{"compound": "In3GaSe4", "space_group": "Pm", "system": "2D form, 2 layers", "method": "revPBE+D3(BJ)", "hole mass (harmonic mean over directions) [m_e]": 2.201}
{"compound": "LiAgBi2I8", "space_group": "C2/m", "method": "DFT-PBE", "remark": "doubtful", "hole mass (harmonic mean over directions) [m_e]": 1.198}
{"compound": "Al3Ga5Te2Se3S3", "space_group": "P3m1", "method": "PBE+D3(BJ)", "hole mass (harmonic mean over directions) [m_e]": 0.299, "energy of mixing from Ga8Te2Se3S3 and Al8Te2Se3S3 in the P3m1 structure [meV/atom]": -10.35}
{"compound": "Ge4NF4Cl", "space_group": "Cm", "method": "DFT (LDA)", "remark": "doubtful", "hole mass (harmonic mean over directions) [m_e]": 1.537}
{"compound": "CdZnCl4", "space_group": "C2/m", "method": "RPBE+D3", "remark": "doubtful", "hole mass (harmonic mean over directions) [m_e]": 1.408}
{"compound": "NaAg2Al3O6", "space_group": "C2/m", "method": "DFT-PBEsol", "hole mass (harmonic mean over directions) [m_e]": 1.159, "highest zone-centre vibration of the computed cell [cm⁻¹]": 602.3}
{"compound": "Sr2HfZrS5O", "space_group": "Cm", "method": "BLYP", "hole mass (harmonic mean over directions) [m_e]": 0.396}
{"compound": "SbI3Cl2F6", "space_group": "P-1", "method": "PBE+D3(BJ)", "remark": "doubtful", "hole mass (harmonic mean over directions) [m_e]": 4.366}
{"compound": "ScInAl2O6", "space_group": "R3", "method": "vdW-DF-cx", "remark": "doubtful", "hole mass (harmonic mean over directions) [m_e]": 1.671}
{"compound": "MgSn2GeO4", "space_group": "Pm", "method": "DFT (LDA)", "hole mass (harmonic mean over directions) [m_e]": 0.932}
{"compound": "orthorhombic germanium monoselenide", "method": "GLLB-SC", "remark": "doubtful", "hole mass (harmonic mean over directions) [m_e]": 0.356}
{"compound": "Ga4TeSeS2", "system": "sheet", "method": "GLLB-SC", "hole mass (harmonic mean over directions) [m_e]": 0.218}
{"compound": "BiSbS2Br2", "space_group": "Pmn21", "method": "PBE+D4", "hole mass (harmonic mean over directions) [m_e]": 0.836}
{"compound": "2H-tin(IV) sulfide", "system": "2D form, 4 layers", "method": "DFT (LDA)", "hole mass (harmonic mean over directions) [m_e]": 1.839}
{"compound": "AlGa3B2P6", "space_group": "Pm", "method": "DFT-PBE", "hole mass (harmonic mean over directions) [m_e]": 0.254, "energy of mixing from Ga2BP3 and Al2BP3 in the Pm structure [meV/atom]": 2.177}
{"compound": "InGaSSe", "space_group": "R3m", "method": "r2SCAN+D4", "hole mass (harmonic mean over directions) [m_e]": 0.308}